Calculated properties

| Crystal | Space group | System | Method | Remark | Result |
|---|---|---|---|---|---|
| orthorhombic HfGa2 | Cmmm | neutral Hf antisite on the Ga site (Hf_Ga) (site 3 of 3), 36-atom cell | DFT-r2SCAN | - | density of states within about 0.4 eV of the Fermi energy 0.370 states/eV per atom |
| MgIr2In | Fm-3m | Ca substituting for Mg, 1 in 8 | DFT-PBEsol | - | density of states within about 0.4 eV of the Fermi energy 0.395 states/eV per atom |
| tetragonal CaPt3Si | I4mm | neutral Si vacancy (V_Si), 25-atom cell | DFT-r2SCAN | - | density of states within about 0.4 eV of the Fermi energy 0.295 states/eV per atom |
| orthorhombic Pt2Al | Pnma | - | DFT (LDA) | - | density of states within about 0.4 eV of the Fermi energy 0.367 states/eV per atom |
| cubic Li2PdSb | F-43m | neutral Li vacancy (V_Li) (next to 4 Li and 4 Sb), 32-atom cell | DFT-PBEsol | - | density of states within about 0.4 eV of the Fermi energy 0.328 states/eV per atom |
| Si3GeSn2 | P3m1 | - | r²SCAN+SOC | - | density of states within about 0.4 eV of the Fermi energy 0.161 states/eV per atom |
| orthorhombic Ca2MgCu3Sn4 | C222 | Li substituting for Ca (Li_Ca), 1 in 6 | DFT (LDA) | - | density of states within about 0.4 eV of the Fermi energy 0.378 states/eV per atom |
| rhombohedral In3Te4 | R-3m | Cl substituting for Te (Cl_Te) (3-fold site), 1 in 16 | r²SCAN+D3(BJ) | doubtful | density of states within about 0.4 eV of the Fermi energy 0.232 states/eV per atom |
| hexagonal UCr6P4 | P-6m2 | neutral Cr antisite on the P site (Cr_P) (9-fold site), 33-atom cell | DFT-r2SCAN | - | density of states within about 0.4 eV of the Fermi energy 1.057 states/eV per atom |
| monoclinic Fe5Co3B8 | Pm | - | r²SCAN+rVV10 | - | density of states within about 0.4 eV of the Fermi energy 0.535 states/eV per atom; spin polarization around the Fermi energy -26.38 %; maximum spin magnetic moment on a single atom 2.093 Bohr magnetons |
| rhombohedral Y8AsP3Te4 | R-3m | La substituting for Y (La_Y) (next to 1 As, 2 P and 3 Te), 1 in 16 | DFT-PBEsol | - | density of states within about 0.4 eV of the Fermi energy 0.352 states/eV per atom |
| tetragonal ordered Y3In0.75Al0.25 | P4/mmm | neutral Y vacancy (V_Y) (site 1 of 5), 32-atom cell | DFT-PBEsol | - | density of states within about 0.4 eV of the Fermi energy 1.155 states/eV per atom |
| monoclinic Ca3Zn8In3 | C2/m | Ga substituting for In (Ga_In) (8-fold site), 1 in 6 | DFT-HSE06 | - | density of states within about 0.4 eV of the Fermi energy 0.318 states/eV per atom |
| Ti5Co | P63/mmc | neutral Co vacancy, 36-atom cell | DFT-r2SCAN | doubtful: the average over energy may be far from the value at the Fermi level itself, and can even change the other way | density of states within about 0.4 eV of the Fermi energy 1.174 states/eV per atom |
| cubic CaCu3O4 | Pm-3n | - | r²SCAN+rVV10 | - | density of states within about 0.4 eV of the Fermi energy 0.391 states/eV per atom |
| rhombohedral Sc4Pd2AuGa | R-3m | Zn substituting for Ga (Zn_Ga), 1 in 4 | DFT-PBEsol | - | density of states within about 0.4 eV of the Fermi energy 0.756 states/eV per atom |
| rhombohedral Y8As3PS3 | R-3m | neutral P antisite on the S site (P_S), 30-atom cell | DFT (LDA) | - | density of states within about 0.4 eV of the Fermi energy 0.370 states/eV per atom |
| IrRhIn2 | P4/mmm | Ag substituting for Rh, 1 in 8 | DFT-PBEsol | - | density of states within about 0.4 eV of the Fermi energy 0.455 states/eV per atom |
| hexagonal Sc2InSe | P63/mmc | Pb substituting for In (Pb_In), 1 in 8 | DFT-PBEsol | - | density of states within about 0.4 eV of the Fermi energy 0.562 states/eV per atom |
| trigonal Sc3C2 | P-3m1 | - | rMS-RPBEl | - | density of states within about 0.4 eV of the Fermi energy 0.401 states/eV per atom |
| Ca2Ir2GaSi | P4mm | - | DFT-r2SCAN | - | density of states within about 0.4 eV of the Fermi energy 0.389 states/eV per atom; Voigt–Reuss–Hill shear modulus 52.62 GPa; modulus of elasticity (Hill average) 128.5 GPa; elastic modulus C11 195.5 GPa; elastic modulus C12 57.43 GPa; elastic modulus C13 39.43 GPa |
| tetragonal CaHf3Pd12 | P4/mmm | neutral Hf vacancy (V_Hf) (site 2 of 2), 32-atom cell | DFT-r2SCAN | - | density of states within about 0.4 eV of the Fermi energy 0.528 states/eV per atom |
| Heusler ScPd2Sn | - | - | AM05 | - | density of states within about 0.4 eV of the Fermi energy 0.489 states/eV per atom |
| hexagonal Nb2Cu3Al | P63/mmc | neutral Cu vacancy (V_Cu), 36-atom cell | DFT-r2SCAN | - | density of states within about 0.4 eV of the Fermi energy 0.790 states/eV per atom; spin polarization around the Fermi energy -38.34 %; net spin magnetic moment per cell 10.43 Bohr magnetons; maximum spin magnetic moment on a single atom 0.647 Bohr magnetons |